Computed values

1. Cm4NiRh3 (Pmm2): r2SCAN ωp 3.02 eV, rms electron group velocity at EF 4.14 ×10⁵ m/s, product of electrical resistivity ρ and carrier mean free path λ 24.0 ×10⁻¹⁶ Ω m², smallest intraband plasma frequency 2.74 eV, Drude plasma energy (maximum over directions) 3.45 eV, resistivity scaling figure of merit ρλ for the best axis 19.2 ×10⁻¹⁶ Ω m²
2. ScNi2Si3 (I4/mmm): r2SCAN ωp 3.99 eV, rms electron group velocity at EF 4.83 ×10⁵ m/s, product of electrical resistivity ρ and carrier mean free path λ 16.4 ×10⁻¹⁶ Ω m², smallest intraband plasma frequency 2.39 eV, Drude plasma energy (maximum over directions) 4.58 eV, resistivity scaling figure of merit ρλ for the best axis 12.8 ×10⁻¹⁶ Ω m²
3. Cr2VTe4 (Cm): r2SCAN ωp 1.65 eV, rms electron group velocity at EF 2.60 ×10⁵ m/s, product of electrical resistivity ρ and carrier mean free path λ 48.8 ×10⁻¹⁶ Ω m², smallest intraband plasma frequency 1.30 eV, Drude plasma energy (maximum over directions) 1.92 eV, resistivity scaling figure of merit ρλ for the best axis 35.7 ×10⁻¹⁶ Ω m²
4. SnPd7P2 (I4/mmm): r2SCAN ωp 4.27 eV, rms electron group velocity at EF 4.61 ×10⁵ m/s, product of electrical resistivity ρ and carrier mean free path λ 14.3 ×10⁻¹⁶ Ω m², smallest intraband plasma frequency 3.31 eV, Drude plasma energy (maximum over directions) 4.68 eV, resistivity scaling figure of merit ρλ for the best axis 11.4 ×10⁻¹⁶ Ω m²
5. Nb3WMo8 (Immm): r2SCAN ωp 6.76 eV, rms electron group velocity at EF 7.61 ×10⁵ m/s, product of electrical resistivity ρ and carrier mean free path λ 8.80 ×10⁻¹⁶ Ω m², smallest intraband plasma frequency 6.57 eV, Drude plasma energy (maximum over directions) 6.90 eV, resistivity scaling figure of merit ρλ for the best axis 8.49 ×10⁻¹⁶ Ω m²
6. Ga2ZnLa (Cmcm): r2SCAN ωp 4.24 eV, rms electron group velocity at EF 6.19 ×10⁵ m/s, product of electrical resistivity ρ and carrier mean free path λ 18.2 ×10⁻¹⁶ Ω m², smallest intraband plasma frequency 3.55 eV, Drude plasma energy (maximum over directions) 4.65 eV, resistivity scaling figure of merit ρλ for the best axis 14.3 ×10⁻¹⁶ Ω m²
7. PdHf2 (I4/mmm): r2SCAN ωp 4.78 eV, rms electron group velocity at EF 5.44 ×10⁵ m/s, product of electrical resistivity ρ and carrier mean free path λ 12.0 ×10⁻¹⁶ Ω m², smallest intraband plasma frequency 4.64 eV, Drude plasma energy (maximum over directions) 4.84 eV, resistivity scaling figure of merit ρλ for the best axis 11.9 ×10⁻¹⁶ Ω m²
8. Zn2GaAl8 (C2/m): r2SCAN ωp 10.33 eV, rms electron group velocity at EF 13.9 ×10⁵ m/s, product of electrical resistivity ρ and carrier mean free path λ 6.75 ×10⁻¹⁶ Ω m², smallest intraband plasma frequency 9.98 eV, Drude plasma energy (maximum over directions) 10.74 eV, resistivity scaling figure of merit ρλ for the best axis 6.32 ×10⁻¹⁶ Ω m²
9. LaPd10Cu2 (Fmmm): r2SCAN ωp 3.13 eV, rms electron group velocity at EF 2.61 ×10⁵ m/s, product of electrical resistivity ρ and carrier mean free path λ 15.6 ×10⁻¹⁶ Ω m², smallest intraband plasma frequency 2.68 eV, Drude plasma energy (maximum over directions) 3.69 eV, resistivity scaling figure of merit ρλ for the best axis 13.3 ×10⁻¹⁶ Ω m²
10. K6ZnBi5 (Pmmn): r2SCAN+rVV10 ωp 1.09 eV, rms electron group velocity at EF 2.91 ×10⁵ m/s, product of electrical resistivity ρ and carrier mean free path λ 141 ×10⁻¹⁶ Ω m², smallest intraband plasma frequency 0.13 eV, Drude plasma energy (maximum over directions) 1.88 eV, resistivity scaling figure of merit ρλ for the best axis 47.8 ×10⁻¹⁶ Ω m²
11. strontium ferrate(IV) (C2/m): r2SCAN+U ωp 0.71 eV, rms electron group velocity at EF 1.84 ×10⁵ m/s, product of electrical resistivity ρ and carrier mean free path λ 212 ×10⁻¹⁶ Ω m², smallest intraband plasma frequency 0.19 eV, Drude plasma energy (maximum over directions) 0.94 eV, resistivity scaling figure of merit ρλ for the best axis 123 ×10⁻¹⁶ Ω m²
12. CuVTi2 (P4/mmm): r2SCAN ωp 2.46 eV, rms electron group velocity at EF 2.29 ×10⁵ m/s, product of electrical resistivity ρ and carrier mean free path λ 20.4 ×10⁻¹⁶ Ω m², smallest intraband plasma frequency 2.38 eV, Drude plasma energy (maximum over directions) 2.50 eV, resistivity scaling figure of merit ρλ for the best axis 19.3 ×10⁻¹⁶ Ω m²